Relaxed structures from a DFT study of the reaction SiH4(g) + H* → SiH3* + H2(g) (exchange with a surface group; the molecule's Si atom gives one of its own H atoms to the leaving group, and takes the surface's) at a surface Si atom on H-covered 4H-SiC(0001)

They can include metastable forms and reference structures, such as a clean host or a free molecule. Learned potentials proposed many of the starting structures, and made any amorphous part.

A slab (C48H26Si49), relaxed in r2SCAN+rVV10 with the first 36 atoms held:
123
Lattice="10.6518 0 0 -5.3259 9.2247 0 0 0 27.5" pbc="T T F"
H 1.775 0 6
H 7.101 0 6
H -0.888 1.538 6
H 4.438 1.538 6
H 1.775 3.075 6
H 7.101 3.075 6
H -0.888 4.612 6
H 4.438 4.612 6
H -3.551 6.15 6
H 1.775 6.15 6
H -0.888 7.687 6
H 4.438 7.687 6
C 1.775 0 7.08
C 7.101 0 7.08
C -0.888 1.538 7.08
C 4.438 1.538 7.08
C 1.775 3.075 7.08
C 7.101 3.075 7.08
C -0.888 4.612 7.08
C 4.438 4.612 7.08
C -3.551 6.15 7.08
C 1.775 6.15 7.08
C -0.888 7.687 7.08
C 4.438 7.687 7.08
Si 3.551 0 7.707
Si 8.877 0 7.707
Si 0.888 1.538 7.707
Si 6.213 1.538 7.707
Si -1.775 3.075 7.707
Si 3.551 3.075 7.707
Si 0.888 4.612 7.707
Si 6.213 4.612 7.707
Si -1.775 6.15 7.707
Si 3.551 6.15 7.707
Si -4.438 7.687 7.707
Si 0.888 7.687 7.707
C 3.55 0.001 9.589
C 8.877 0 9.589
C 0.888 1.538 9.59
C 6.213 1.538 9.588
C -1.775 3.075 9.589
C 3.55 3.075 9.59
C 0.888 4.612 9.59
C 6.213 4.612 9.588
C -1.775 6.15 9.588
C 3.55 6.149 9.589
C -4.438 7.688 9.589
C 0.887 7.687 9.588
Si 0.001 0.001 10.223
Si 5.326 0 10.221
Si 2.662 1.538 10.225
Si 7.989 1.538 10.221
Si 0.001 3.075 10.225
Si 5.325 3.075 10.223
Si -2.663 4.612 10.221
Si 2.662 4.612 10.225
Si 0.001 6.149 10.223
Si 5.326 6.15 10.221
Si -2.663 7.687 10.221
Si 2.663 7.687 10.221
C 0.001 0.002 12.114
C 5.326 0 12.11
C 2.662 1.539 12.117
C 7.989 1.538 12.11
C 0.001 3.075 12.117
C 5.324 3.075 12.114
C -2.663 4.613 12.11
C 2.662 4.611 12.117
C 0.001 6.148 12.114
C 5.326 6.15 12.11
C -2.663 7.688 12.11
C 2.663 7.687 12.11
Si 3.551 0 12.737
Si 8.876 0 12.737
Si 0.889 1.54 12.749
Si 6.214 1.538 12.737
Si -1.776 3.075 12.737
Si 3.548 3.075 12.749
Si 0.889 4.61 12.749
Si 6.214 4.612 12.737
Si -1.775 6.15 12.736
Si 3.551 6.15 12.737
Si -4.439 7.687 12.736
Si 0.887 7.688 12.737
C 3.551 -0.001 14.62
C 0.887 1.537 14.64
C 6.216 1.537 14.62
C 3.551 3.075 14.64
C 8.875 3.075 14.62
C 0.887 4.613 14.64
C 6.216 4.613 14.62
C -1.777 6.152 14.62
C 3.551 6.151 14.62
C 0.887 7.69 14.62
C 6.213 7.685 14.62
C 3.549 9.223 14.62
Si 7.101 0 15.24
Si 4.443 1.533 15.24
Si 9.757 1.536 15.24
Si 7.101 3.075 15.239
Si -0.895 4.615 15.24
Si 4.444 4.618 15.24
Si -3.551 6.15 15.239
Si 1.777 6.157 15.24
Si -0.888 7.687 15.239
Si 4.438 7.688 15.239
Si -3.549 9.218 15.24
Si 1.775 3.075 15.301
H 7.102 0 16.731
H 4.456 1.508 16.73
H 9.73 1.537 16.73
H 7.099 3.076 16.73
H -0.924 4.614 16.73
H 4.458 4.643 16.73
H -3.551 6.15 16.73
H 1.792 6.18 16.73
H -0.886 7.686 16.73
H 4.44 7.689 16.73
H -3.534 9.192 16.73
Si 1.776 3.075 17.693
H 1.097 1.865 18.217
H 3.164 3.091 18.215
H 1.069 4.268 18.217

A slab (C48H26Si49), relaxed in r2SCAN+rVV10 with the first 36 atoms held:
123
Lattice="10.6518 0 0 -5.3259 9.2247 0 0 0 27.5" pbc="T T F"
H 1.775 0 6
H 7.101 0 6
H -0.888 1.538 6
H 4.438 1.538 6
H 1.775 3.075 6
H 7.101 3.075 6
H -0.888 4.612 6
H 4.438 4.612 6
H -3.551 6.15 6
H 1.775 6.15 6
H -0.888 7.687 6
H 4.438 7.687 6
C 1.775 0 7.08
C 7.101 0 7.08
C -0.888 1.538 7.08
C 4.438 1.538 7.08
C 1.775 3.075 7.08
C 7.101 3.075 7.08
C -0.888 4.612 7.08
C 4.438 4.612 7.08
C -3.551 6.15 7.08
C 1.775 6.15 7.08
C -0.888 7.687 7.08
C 4.438 7.687 7.08
Si 3.551 0 7.707
Si 8.877 0 7.707
Si 0.888 1.538 7.707
Si 6.213 1.538 7.707
Si -1.775 3.075 7.707
Si 3.551 3.075 7.707
Si 0.888 4.612 7.707
Si 6.213 4.612 7.707
Si -1.775 6.15 7.707
Si 3.551 6.15 7.707
Si -4.438 7.687 7.707
Si 0.888 7.687 7.707
C 3.55 0.001 9.589
C 8.877 0 9.589
C 0.888 1.538 9.59
C 6.213 1.538 9.588
C -1.774 3.075 9.589
C 3.55 3.075 9.59
C 0.888 4.612 9.59
C 6.213 4.612 9.588
C -1.775 6.15 9.588
C 3.55 6.149 9.589
C -4.439 7.688 9.589
C 0.887 7.687 9.588
Si 0.001 0.001 10.223
Si 5.326 0 10.221
Si 2.663 1.538 10.225
Si 7.989 1.538 10.221
Si 0.001 3.075 10.225
Si 5.324 3.075 10.223
Si -2.662 4.612 10.221
Si 2.662 4.612 10.225
Si 0.001 6.149 10.223
Si 5.325 6.15 10.221
Si -2.663 7.688 10.221
Si 2.663 7.687 10.221
C 0.001 0.002 12.113
C 5.325 0.001 12.11
C 2.662 1.539 12.117
C 7.989 1.538 12.11
C 0.001 3.075 12.117
C 5.324 3.075 12.113
C -2.662 4.612 12.109
C 2.662 4.611 12.117
C 0.001 6.148 12.113
C 5.325 6.149 12.109
C -2.663 7.689 12.109
C 2.663 7.687 12.11
Si 3.55 0 12.74
Si 8.876 -0.001 12.736
Si 0.889 1.54 12.749
Si 6.214 1.538 12.736
Si -1.775 3.075 12.74
Si 3.548 3.075 12.749
Si 0.889 4.61 12.749
Si 6.215 4.612 12.735
Si 3.55 6.15 12.74
Si -1.776 6.151 12.735
Si 0.887 7.688 12.736
Si 6.213 7.687 12.735
C 3.55 0.001 14.625
C 0.888 1.537 14.64
C 6.217 1.537 14.618
C -1.775 3.075 14.625
C 3.552 3.076 14.64
C 0.887 4.613 14.64
C 6.218 4.612 14.616
C 3.55 6.15 14.625
C -1.777 6.154 14.616
C 0.886 7.69 14.618
C 6.211 7.684 14.616
C 3.549 9.222 14.618
Si 7.101 0 15.238
Si 4.446 1.535 15.242
Si 9.758 1.532 15.242
Si 7.101 3.075 15.239
Si -0.895 4.619 15.241
Si 4.448 4.616 15.241
Si -3.551 6.15 15.236
Si 1.773 6.158 15.242
Si -0.888 7.687 15.239
Si 4.439 7.688 15.239
Si -3.552 9.215 15.241
Si 1.775 3.075 15.3
H 7.102 0 16.729
H 4.473 1.526 16.731
H 9.736 1.514 16.731
H 7.095 3.077 16.73
H -0.924 4.642 16.729
H 4.483 4.629 16.729
H -3.551 6.15 16.727
H 1.768 6.186 16.731
H -0.885 7.682 16.73
H 4.442 7.692 16.73
H -3.558 9.178 16.729
Si 1.776 3.075 17.689
H 2.401 1.838 18.215
H 0.393 3.153 18.216
H 2.536 4.234 18.214
